Calculated properties

TiTaNbCo9 in Amm2, #38, neutral V_Co center (next to 8 Co, 1 Nb, 1 Ta and 2 Ti), 24-site supercell / HSE06 / D(E) averaged from about 0.4 eV below to about 0.4 eV above EF 0.393 states/eV per atom
UV2O6 in P-31m, #162, Nb_V center, 25% Nb substitution / r2SCAN / total magnetization of the cell 8 μ_B / maximum local spin moment 1.431 μ_B
K2MgCoH6 in P-3m1, #164 / PET-OMat-S (machine-learned potential) / ΔHf -0.2 eV atom⁻¹
CuNb2O6, (100) film, about 11 Å thick (on the ordered crystal's own axes), with S for the outermost O / HSE06 / net spin moment 0.1 μ_B/atom
MnP-type NiSi in Pnma, #62, (001) face, t_film = 11.0 Å / vdW-DF2 / workfunction 4.9 eV [lab value: NiSi (Pnma): work function 4.82 eV]
HfTeHI in R3m, #160, neutral I_Te center, vs. pure elements, 28 atoms/cell / r²SCAN+D3(BJ) / defect formation energy 0.7 eV
Pd2Au3Sn2 in C2/m, #12, (010) face, t_film = 8.7 Å / HSE12s (remark: doubtful) / D(E) averaged from about 0.2 eV below to about 0.2 eV above EF 0.269 states/eV per atom
InGa5P6 in P-4m2, #115 / PBEsol / theoretical maximum bandgap in the neighbourhood of the Fermi energy 1.366 eV / theoretical energy gap between occupied and unoccupied states 1.366 eV
LaH3 in P63/mmc, #194 / PET-MAD-S 1.6 (machine-learned potential) / average volume per atom 12 Å^3/atom
ScPtGe in Pnma, #62, (001) face, t_film = 14.8 Å / WC / workfunction 3.2 eV
SrSn4Se5 in C2/m, #12, P_Se center (site 2 of 3), 1/15 substitution / r2SCAN / theoretical energy gap between occupied and unoccupied states 0.000 eV
BaZnSi in P63/mmc, #194, (11-20) face, t_film = 4.3 Å / PBEsol / surface energy 0.8 J m⁻²
M-type LuTaO4 in C2/c / HSE06 / theoretical maximum bandgap in the neighbourhood of the Fermi energy 5.748 eV / theoretical energy gap between occupied and unoccupied states 5.748 eV
Ga2SeS in P2/m, #10, 2D form, 1 layer thick / rVV10 (remark: doubtful) / orientationally averaged effective hole mass (harmonic average) 2.897 m_0
ScCuSe2 in P3m1, #156, (11-20) face, t_film = 3.9 Å / r2SCAN / surface energy 0.4 J m⁻²
LaRhAsF in P4/nmm, (101) surface, 10.9 Å film / r²SCAN+SOC / D(E) averaged from about 0.2 eV below to about 0.2 eV above EF 0.328 states/eV per atom
MnCoSe2 in P-4m2, sheet, 4 layers / LDA (remark: doubtful) / D(E) averaged from about 0.2 eV below to about 0.2 eV above EF 1.020 states/eV per atom / spin polarization ratio near the Fermi energy -41.64 % / maximum local spin moment 2.034 μ_B
Rb2CN2 in C2/m, Al substituting for C, 1 in 7 / MS0 / total magnetization of the cell 1 μ_B / maximum local spin moment 0.362 μ_B
RuNi7 in Fm-3m, #225, Co_Ru center, 1/4 substitution / r²SCAN+rVV10 / D(E) averaged from about 0.4 eV below to about 0.4 eV above EF 1.075 states/eV per atom / spin polarization ratio near the Fermi energy -66.67 % / total magnetization of the cell 28.25 μ_B / maximum local spin moment 1.993 μ_B
TaNi in P4/nmm, #129 / WC (remark: doubtful: it includes the strain energy of another functional's geometry) / ΔHf -0.3 eV atom⁻¹
Bi3SbTe6 in P21/m, #11, Si_Bi center (site 2 of 3), 1/12 substitution / SevenNet-l3i5 (machine-learned potential) / substitutional energy 1.0 eV
SrIn2Bi, (100)-oriented film, ca. 10 Å thick, in the ordered crystal's own setting, outermost In sites occupied by Ga / HISS+SOC / workfunction 3.5 eV
RhPd3 in I4/mmm, #139, Pt_Pd center (site 1 of 2), 1/24 substitution / vdW-DF2 (remark: doubtful: it includes the strain energy of another functional's geometry) / substitutional energy 0.0 eV
AlMgZnSbO6 in R3, #146 / r2SCAN / ΔHf -2.3 eV atom⁻¹
Ga2Al3Sb5 in Cm / PBEsol / ΔHf -0.1 eV atom⁻¹
rhombohedral BiAlO$_{3}$ in R3c, no. 161, Ir atom occupying a Bi lattice site, 1 in 8 / HSE06 / theoretical maximum bandgap in the neighbourhood of the Fermi energy 3.570 eV / theoretical energy gap between occupied and unoccupied states 3.570 eV
RbAlSbH in R3m, #160, (11-20) face, t_film = 13.1 Å / HSE06 / extent of the slab's atomic coordinates along the surface normal 11.49 angstrom / shortest interatomic distance d_min 1.644 angstrom
AlGa7Ge4O20 in P2, #3 / PBEsol / median ħω of optical transitions 9.809 eV / enthalpy of mixing ΔH_mix from the Pnnm end members Ga2GeO5 and Al2GeO5 1.184 meV per atom
TiCo in Pnma, #62, (100) face, t_film = 10.4 Å / r2SCAN / workfunction 3.4 eV
FePt5 in P-62m, #189, (10-10) face, t_film = 16.5 Å / r²SCAN+rVV10 / net spin moment 0.9 μ_B/atom
Cu2HgIn2S5 in Cm / r2SCAN / ΔHf -0.6 eV atom⁻¹
Ta6Ru7 in R-3m, #166, neutral V_Ta center (16-fold site), Ta-rich case, periodic cell with 52 atoms / r2SCAN / defect formation energy 2.6 eV